Q: What does DFT-PBEsol give for Sr4Ag3Sn (Pmm2)?
A: The mean density of states in a window of roughly ±0.2 eV centred on EF is 0.688 states/eV per atom.

Q: What does DFT (r2SCAN) give for monoclinic La2Mo2C3 (#12)?
A: The mean density of states in a window of roughly ±0.2 eV centred on EF is 0.341 states/eV per atom.

Q: What does DFT (LDA) give for tetragonal ZrMo7 (#123)?
A: The mean density of states in a window of roughly ±0.2 eV centred on EF is 0.532 states/eV per atom.

Task: estimate the SCAN result for trigonal Pd3SeS3Te2 (#156).
Answer: mean density of states in a window of roughly ±0.2 eV centred on EF 0.448 states/eV per atom